Q: What does vdW-DF-cx give for NbCu3Se4 in I-42m?
A: The volume is 20.9 Å3/atom.

Q: What does GGA-PBE give for VTlI3 in P63/mmc?
A: The volume is 36.8 Å3/atom.

Q: What does GGA-PBE give for Zn8Ir4Sr3 in I4/mmm?
A: The volume is 20.2 Å3/atom.

Task: estimate the r²SCAN result for La3As2O7Br in P42/mnm.
Answer: volume 18.4 Å3/atom